Simulation summary

Within WC, a thin (100)-oriented layer of Co₂Ni₅Pd₂ (thickness: approx. 10 Å, indexing: ordered cell) is found to have a density of electronic states g(E) within roughly 0.2 eV on either side of the Fermi level of 1.444 states/eV per atom, a spin polarisation in the vicinity of the Fermi level of -78.30 % and a maximum atom-resolved spin moment of 2.093 Bohr magnetons.
Ga_Al (site 9 of 9) in tetragonal AgAl₉CuPt [P4mm, No. 99] (1 of 36 replaced) was studied in r²SCAN+rVV10, where its density of electronic states g(E) within roughly 0.4 eV on either side of the Fermi level equals 0.281 states/eV per atom.